DFT results

hexagonal CmCl3 (No. 176) was studied in PBEsol, where its net moment equals 1.8 μB per atom. Within vdW-DF-C09, the rhombohedral CoPdNi5 (11-20) surface (No. 160) (film thickness 6.3 Å) is found to have a net moment of 0.8 μB per atom. Within r2SCAN, the orthorhombic Ir6NiGa5 (001) surface (No. 71) (film thickness 19.1 Å) is found to have a net moment of 0.2 μB per atom. Within WC, a (001) film of AgSnMnTe3 (slab thickness of about 9 Å, surface indexed in the ordered cell) is found to have a net moment of 0.7 μB per atom. A (10-10) film of FeB2 (about 10 Å thick, with Mn for the outermost Fe) was studied in SCAN+rVV10 (remark: doubtful), where its net moment equals 0.1 μB per atom. Within r2SCAN, orthorhombic MnCo2Ni4Pt (No. 42) is found to have a net moment of 1.3 μB per atom. A (10-10) film of CoPt (~9 Å thick, outermost Pt replaced by Pd) was studied in HSE06, where its net moment equals 1.2 μB per atom. tetragonal NpNi2Ge2 (No. 139) was studied in SOGGA (remark: not the ground state), where its net moment equals 0.7 μB per atom.